Simulation summary

Bi4SiTe7 [P-3m1, no. 164] was studied in HSE06, where its calculated Eg^dir equals 0.92 eV.
Within r2SCAN with the coupling to phonons, Be4BC [P4/mmm, no. 123] (spin-orbit: if heavy) is found to have a γ (r2SCAN, with SOC correction if any) of 2.77 mJ/(mol K²).
WInO4 [Pnma, no. 62] (compare: mixture) was studied in PBEsol against the same mixture relaxed again, where its E(compound) − E(competing-phase mixture) in PBEsol equals 78 meV/atom.
BiGa4Sb3 [R3m, no. 160] was studied in r²SCAN, where its net magnetization equals 0.00 μB/atom.